intermetallic Lu2RuNi3 (R-3m) ((10-10)-plane biaxial strain: -2.4%) was studied in HSE06 hybrid DFT, where its N(E) within ~0.2 eV of EF equals 0.662 states/eV per atom, its energy relative to the unstrained structure equals 11.27 meV per atom and its ⟨σ∥⟩ (tension positive) equals -5.279 GPa.
YRhNiB2C (I-4m2) was studied in HSE12s, where its N(E) within ~0.2 eV of EF equals 0.169 states/eV per atom.
cobalt germanide (Co7Ge) (Fm-3m) was studied in PBEsol+SOC, where its N(E) within ~0.2 eV of EF equals 1.355 states/eV per atom, its highest spin moment of any atom equals 1.632 μB and its largest absolute orbital contribution to an atom's magnetic moment equals 0.078 μB.
Within DFT (PBEsol), Ca3Mg3Ga2 (P-62m) is found to have a N(E) within ~0.2 eV of EF of 0.545 states/eV per atom, a Hill-averaged shear modulus GH of 15.34 GPa, a Young's modulus (Voigt–Reuss–Hill average) of 40.15 GPa, a C11 of 54.93 GPa, a C12 of 24.90 GPa and a C13 of 29.34 GPa.
intermetallic CdRhNiIn (F-43m) was studied in r²SCAN+rVV10, where its N(E) within ~0.2 eV of EF equals 0.583 states/eV per atom and its mean Fermi speed equals 4.704 10⁵ m/s.
Within r²SCAN+SOC, Heusler HfRu2Sn (Fm-3m) is found to have a N(E) within ~0.2 eV of EF of 0.100 states/eV per atom.
Rh2Ge (P-62m) (on the lattice of Pd2Ge) was studied in HSE06 hybrid DFT, where its N(E) within ~0.2 eV of EF equals 0.773 states/eV per atom.
Within DFT (PBEsol), intermetallic Zr4CdGa (I422) (uniaxially strained by +2% along [110]) is found to have a N(E) within ~0.2 eV of EF of 0.924 states/eV per atom, an energy relative to the unstrained structure of 2.586 meV per atom and an axial stress under uniaxial loading (tensile positive) of 2.244 GPa.
Within HSE06 hybrid DFT, intermetallic Mo4Pt3Ag (Cmm2) is found to have a N(E) within ~0.2 eV of EF of 0.461 states/eV per atom.
Within DFT-LDA, L12 VRh3 (uniaxially strained by -2.4% along [001]) is found to have a N(E) within ~0.2 eV of EF of 0.587 states/eV per atom, a mean Fermi speed of 4.957 10⁵ m/s, an energy relative to the unstrained structure of 8.075 meV per atom and an axial stress under uniaxial loading (tensile positive) of -8.371 GPa.
Within HSE06 hybrid DFT, Ge3S4Te2 (P3m1) (keeping the Sn3S4Te2 lattice) is found to have a N(E) within ~0.2 eV of EF of 0.269 states/eV per atom.
LaEuPo2 (P4/mmm) (shear strain of +1.5% between the [001] and [100] directions) was studied in r2SCAN meta-GGA, where its N(E) within ~0.2 eV of EF equals 0.463 states/eV per atom, its mean Fermi speed equals 5.930 10⁵ m/s, its spin polarization around the Fermi energy equals 8.80 %, its highest spin moment of any atom equals 6.967 μB, its energy relative to the unstrained structure equals 0.345 meV per atom and its stress in shear equals 0.198 GPa.
Within rVV10, Pb2TeSe6 (C2/m) (remark: doubtful) is found to have a N(E) within ~0.2 eV of EF of 0.248 states/eV per atom.
Zr5CN4 (P-6m2) (keeping the Nb5CN4 lattice) was studied in TM, where its N(E) within ~0.2 eV of EF equals 0.566 states/eV per atom.
Within LDA (VWN), intermetallic PtPd5 (P-6m2) (keeping the PtAg5 lattice) is found to have a N(E) within ~0.2 eV of EF of 2.680 states/eV per atom.
Within BEEF-vdW, CuAl4 (R-3m) is found to have a N(E) within ~0.2 eV of EF of 0.375 states/eV per atom, a ħω_p (directional average) of 8.717 eV, a bare in-plane plasma frequency ωp,ab of 8.867 eV, a c-axis unscreened plasma energy of 8.408 eV, an orientationally averaged ρλ figure of merit of 7.568 10⁻¹⁶ Ω m² and an in-plane ρλ product of 7.371 10⁻¹⁶ Ω m².